DFT results

ruthenium oxide RuO2 in P4_2/mnm, F hopping between interstitial positions, slowest axis, ∥ (001) plane
functional: r²SCAN + harmonic transition-state theory
remark: not checked against measurements; run without spin, though r2SCAN would give the crystal moments; one saddle of the network is mostly a move of host atoms, with an assumed prefactor; an unconverged hop may be higher; a lower path may have been missed; most of the impurity would be trapped at vacancies, so a measured diffusivity would be lower
log10 diffusivity (m²/s, T = 100 °C): -18.1
log10 diffusivity (m²/s, T = 400 °C): -13.6
log10 diffusivity (m²/s, T = 800 °C): -11.5
Arrhenius activation energy E_a of diffusion at 400 °C: 0.75 eV
log₁₀[D₀/(m² s⁻¹)] at 400 °C: -8.0

tantalum silicide TaSi2 in P6_222, C hopping between interstitial positions, along the [001] axis of maximum diffusivity
functional: r²SCAN+rVV10 + harmonic transition-state theory on rescaled r²SCAN geometries and vibrations
remark: not checked against measurements; most of the impurity would be trapped at vacancies, so a measured diffusivity would be lower
log10 diffusivity (m²/s, T = 100 °C): -16.5
log10 diffusivity (m²/s, T = 400 °C): -11.7
log10 diffusivity (m²/s, T = 800 °C): -9.5
Arrhenius activation energy E_a of diffusion at 400 °C: 0.79 eV
log₁₀[D₀/(m² s⁻¹)] at 400 °C: -5.8